DFT results

compound; symmetry; system; functional; remark; result
Y3AlN; Pm-3m; +1.6% biaxial strain in the (111) plane; r2SCAN+rVV10; -; volume 22 Å³ per atom
ordered In0.5Ga0.5As0.25Sb0.75; Pmm2; (100)-plane biaxial strain: -2%; PBEsol; without LO-TO splitting; highest-frequency Γ mode without LO–TO splitting 220 cm-1
SrSnS2; P21/m; -; r2SCAN; -; K0 42 GPa
lead cadmium selenide (PbCdSe2); P3m1; -; HISS; -; calculated band gap 1.5 eV
cadmium zinc oxide (CdZn2O3); Cmc21; -; revM11; -; calculated band gap 7.6 eV
intermetallic HfTiNbSn; P4mm; -; PBEsol; -; "directionally averaged resistivity–mean free path product 13.41 10⁻¹⁶ Ω m²; basal-plane resistivity scaling figure of merit (ρ0λ) 12.89 10⁻¹⁶ Ω m²; c-axis resistivity–mean free path product 14.58 10⁻¹⁶ Ω m²; VRH Poisson's ratio 0.317; longitudinal wave speed cL in a polycrystal 4.565 km/s; isotropic aggregate VS 2.364 km/s"
Hg2SnGeAs2P2; C2; -; r2SCAN+rVV10; -; mixing enthalpy with respect to I-4 Hg2SnGeP4 and I-4 Hg2SnGeAs4 5.037 meV/atom
InB5Sb6; P3m1; -; r2SCAN; without LO-TO splitting; highest-frequency Γ mode without LO–TO splitting 613 cm-1